InIrF6 [R-3] was studied in LDA (remark: without LO-TO splitting), where its highest zone-center phonon frequency equals 575 cm-1.

Within PBEsol, ZrTi4N5 [I4/mmm] (remark: without LO-TO splitting) is found to have a highest zone-center phonon frequency of 652 cm-1.

Within LDA, Cd2Pb [Fm-3m] (remark: without LO-TO splitting) is found to have a highest zone-center phonon frequency of 99 cm-1.

HfFePb2O6 [Fm-3m] was studied in SevenNet-0 (machine-learned potential) (remark: without LO-TO splitting), where its highest zone-center phonon frequency equals 659 cm-1.

Within r2SCAN, LaPdGaSi [Cmcm] (remark: without LO-TO splitting) is found to have a highest zone-center phonon frequency of 307 cm-1.

C6H16Cu2N2O12 [P-1] was studied in MACE-MPA-0+D3(BJ) (machine-learned potential) (remark: without LO-TO splitting), where its highest zone-center phonon frequency equals 3384 cm-1.

Sr4Sc2C [I41/amd] was studied in SevenNet-l3i5 (machine-learned potential) (remark: without LO-TO splitting), where its highest zone-center phonon frequency equals 378 cm-1.

Within PET-OMAD-S (machine-learned potential), Ga2AlAs2Bi [P3m1] (remark: without LO-TO splitting) is found to have a highest zone-center phonon frequency of 346 cm-1.

ordered GaTe0.5S0.5 [P4/mmm] (keeping the Al2TeS lattice) was studied in r2SCAN (remark: without LO-TO splitting), where its highest zone-center phonon frequency equals 197 cm-1.

wurtzite AlP [P63mc] (-2.25% biaxial strain in the (0001) plane, other dimensions held) was studied in PBEsol (remark: without LO-TO splitting), where its highest zone-center phonon frequency equals 458 cm-1.

Within PBEsol, ordered In0.75Ga0.25Te0.5S0.5 [F222] (remark: without LO-TO splitting) is found to have a highest zone-center phonon frequency of 300 cm-1.

BeHg2Te3 [Cmc21] was studied in PET-OMAD-S+D3(BJ) (machine-learned potential) (remark: without LO-TO splitting), where its highest zone-center phonon frequency equals 474 cm-1.

Cu5Pb [C2/m] was studied in PET-MAD-S 1.6 (machine-learned potential) (remark: without LO-TO splitting), where its highest zone-center phonon frequency equals 209 cm-1.

Pb3SnS2Se2 [Pmm2] was studied in PBEsol (remark: without LO-TO splitting), where its highest zone-center phonon frequency equals 197 cm-1.

Within PBEsol, Sr2Te3 [P-1] (remark: without LO-TO splitting) is found to have a highest zone-center phonon frequency of 135 cm-1.

Within Tersoff (force field), 4H-Ge [P63/mmc] (shear strain of +1.5% between the [0001] and [11-20] directions) (remark: without LO-TO splitting) is found to have a highest zone-center phonon frequency of 333 cm-1. Experimentally, unstrained Ge (diamond, Fd-3m) has a highest zone-centre phonon of 300.7 cm⁻¹ (single crystal, 298 K, Raman scattering).

Within PBEsol, La2InTe [R-3m] (remark: without LO-TO splitting) is found to have a highest zone-center phonon frequency of 151 cm-1.

Within MACE-MPA-0 (machine-learned potential), Ta4Co [I4/m] (remark: without LO-TO splitting) is found to have a highest zone-center phonon frequency of 142 cm-1.

Ru2CuAl4 [I4/mmm] was studied in PBEsol (remark: without LO-TO splitting), where its highest zone-center phonon frequency equals 377 cm-1.

MnFeSn [Pnma] was studied in SevenNet-l3i5 (machine-learned potential) (remark: without LO-TO splitting), where its highest zone-center phonon frequency equals 265 cm-1.

ordered Pb3Mo0.5W1.5O9 [R3] was studied in MACE-MPA-0 (machine-learned potential) (remark: without LO-TO splitting), where its highest zone-center phonon frequency equals 780 cm-1.

Within HSE06, YIrIn [C2/m] (remark: without LO-TO splitting) is found to have a highest zone-center phonon frequency of 194 cm-1.

Within SevenNet-l3i5 (machine-learned potential), NbTiCo10 [R-3] (remark: without LO-TO splitting) is found to have a highest zone-center phonon frequency of 285 cm-1.

Within r2SCAN, B2 CoFe (remark: without LO-TO splitting) is found to have a highest zone-center phonon frequency of 276 cm-1.